{"compound": "RuO2", "space_group": "Pa-3", "system": "Cu substituting for Ru, 1 in 8", "method": "SG4", "energy of substitution [eV]": 1.77}
{"compound": "Sc3Ni7P4", "space_group": "C2/m", "system": "Cu substituting for Ni (site 2 of 4), 1 in 14", "method": "DFT (LDA)", "remark": "doubtful: it includes the strain energy of another functional's geometry", "energy of substitution [eV]": 0.65}
{"compound": "Al2Bi2SrO7", "space_group": "R32", "system": "silicon atom occupying a bismuth lattice site (SiBi), sublattice concentration 1/8", "method": "DFT-HSE06", "energy of substitution [eV]": -2.72}
{"compound": "LiNb3O8", "space_group": "Cm", "system": "Mg substituting for Li, 1 in 4", "method": "DFT-PBEsol", "energy of substitution [eV]": -0.99}
{"compound": "Sn3Nb2S6Se4", "space_group": "P1", "system": "indium atom occupying a tin lattice site (InSn) (next to 4 S and 2 Se), sublattice concentration 1/6", "method": "SevenNet-l3i5+D3(BJ) (machine-learned potential)", "energy of substitution [eV]": -0.19}
{"compound": "Ge7Si7C2", "space_group": "P1", "system": "Co substituting for Si (site 2 of 7), 1 in 14", "method": "MS0", "remark": "doubtful: it includes the strain energy of another functional's geometry", "energy of substitution [eV]": 1.28}
{"compound": "Ru2MnSb", "space_group": "Fm-3m", "system": "cobalt atom occupying a manganese lattice site (CoMn), sublattice concentration 1/8", "method": "DFT-r2SCAN", "energy of substitution [eV]": 1.12}
{"compound": "TlAuS2", "space_group": "P4/mbm", "system": "tin atom occupying a thallium lattice site (SnTl), sublattice concentration 1/8", "method": "SCAN+rVV10", "remark": "doubtful: it includes the strain energy of another functional's geometry", "energy of substitution [eV]": 1.10}
{"compound": "RbNaMg2P2", "space_group": "P4mm", "system": "Ba substituting for Rb, 1 in 8", "method": "PET-OMat-S (machine-learned potential)", "energy of substitution [eV]": -0.84}
{"compound": "Au6CaGe2", "space_group": "P4/mmm", "system": "palladium atom occupying a gold lattice site (PdAu) (12-fold site), sublattice concentration 1/24", "method": "PET-OMat-S (machine-learned potential)", "energy of substitution [eV]": -0.06}
{"compound": "AlZr3C2 MAX phase", "space_group": "P63/mmc", "system": "lead atom occupying a zirconium lattice site (PbZr) (6-fold site), sublattice concentration 1/18", "method": "PET-OMAD-S (machine-learned potential)", "energy of substitution [eV]": 7.10}
{"compound": "Al2ZrSc9", "space_group": "P4/mmm", "system": "tin atom occupying an aluminum lattice site (SnAl), sublattice concentration 1/4", "method": "r²SCAN+D3(BJ)-ATM+SOC", "energy of substitution [eV]": -0.91}